First-principles data

CaLa2Ni2(1 0 0) (#65), 6.2 Å film
functional: DFT (PBEsol)
surface energy per unit area: 0.91 J/m2

In2O3 (R-3), (11-20) surface, 8.3 Å film
functional: r²SCAN+D3(BJ)-ATM
surface energy per unit area: 1.45 J/m2

Tl3SeF(0 1 0) (#11), 4.2 Å film
functional: DFT (PBEsol)
surface energy per unit area: 0.14 J/m2

In2Se(0001) (#194), 5.6 Å film
functional: r²SCAN+SOC
surface energy per unit area: 0.19 J/m2

Ba2In (Pnma), (100) surface, 15.7 Å film
functional: PET-OMat-S (machine-learned potential)
surface energy per unit area: 0.33 J/m2

RuRhCoAl (P3m1), (11-20) surface, 5.4 Å film
functional: DFT (PBEsol)
surface energy per unit area: 2.55 J/m2

Y5Sc4Rh4 (I4/m), (101) surface, 3.9 Å film
functional: r2SCAN meta-GGA
surface energy per unit area: 1.10 J/m2

TaWGe(10-10) (#189), 12.2 Å film
functional: r2SCAN meta-GGA
surface energy per unit area: 2.54 J/m2

Ta4W (I4/m), (100) surface, 7.3 Å film
functional: r²SCAN+SOC
surface energy per unit area: 3.18 J/m2

Rb2PdI6 (Fm-3m), (111) surface, 19.1 Å film
functional: r2SCAN meta-GGA
surface energy per unit area: 0.08 J/m2

KHS(11-20) (#160), 4.9 Å film
functional: r2SCAN meta-GGA
surface energy per unit area: 0.24 J/m2

NbCoGe (F-43m), (110) surface, 14.0 Å film
functional: SevenNet-0 (machine-learned potential)
surface energy per unit area: 1.55 J/m2

LaCo4B4(0 0 1) (#86), 7.5 Å film
functional: HISS
remark: doubtful: it includes the strain energy of another functional's geometry
surface energy per unit area: 2.57 J/m2

Cd5SSeTe3(0 1 0) (#8), 6.7 Å film
functional: DFT (PBEsol)
surface energy per unit area: 0.31 J/m2

TaRu (Cmmm), (010) surface, 10.1 Å film
functional: DFT (PBEsol)
surface energy per unit area: 3.17 J/m2

Mg4Pt2GaSi(11-20) (#187), 10.8 Å film
functional: r2SCAN meta-GGA
surface energy per unit area: 1.21 J/m2

PtIn2(3 1 1) (#225), 5.8 Å film
functional: r2SCAN meta-GGA
surface energy per unit area: 1.16 J/m2

Ca2GaAl2 (C2/m), (010) surface, 4.5 Å film
functional: PET-OMat-S (machine-learned potential)
surface energy per unit area: 0.76 J/m2

Nb4NiInC2(11-20) (#187), 6.2 Å film
functional: r²SCAN+rVV10
surface energy per unit area: 2.59 J/m2

V4SnC2Se(11-20) (#187), 6.2 Å film
functional: SevenNet-l3i5 (machine-learned potential)
surface energy per unit area: 1.75 J/m2

CaAg3In(1 0 0) (#107), 6.2 Å film
functional: DFT (PBEsol)
surface energy per unit area: 0.88 J/m2

FeCuO(1 1 0) (#129), 8.0 Å film
functional: r2SCAN meta-GGA
remark: not the ground state; doubtful: it includes the strain energy of another functional's geometry
surface energy per unit area: 0.54 J/m2

ZrTiCu(1 0 0) (#107), 9.2 Å film
functional: PET-OMat-S (machine-learned potential)
surface energy per unit area: 1.86 J/m2

ScRhPtSn(1 0 0) (#119), 4.2 Å film
functional: mBEEF
remark: doubtful: it includes the strain energy of another functional's geometry
surface energy per unit area: 1.33 J/m2